DFT results

According to HSE06, a neutral vacancy on the iridium sublattice (V(Ir)) (site 1 of 2) in Ir₆TaZr (P4/mmm) (32-atom cell) has a DOS near E_F (about ±0.4 eV) of 0.443 states/eV per atom.

According to optB88-vdW, GaCu₂CaGe (Imm2) (remark: doubtful: it includes the strain energy of another functional's geometry) has a formation enthalpy of -0.32 eV per atom.